pristine platinum (111) surface, one impact of a neutral 6.8 eV Xe atom, impact at 45° to the surface normal on a slab at 0 K, incoming line at perpendicular distances of 0.88 and 1.29 Å from two uppermost Pt atoms
functional: RPBE molecular dynamics
remark: not checked against measurements; one trajectory, not a mean
kinetic energy of the scattered Xe: 3.86 eV
reflected Xe energy as a percentage of its incident energy: 56.8 %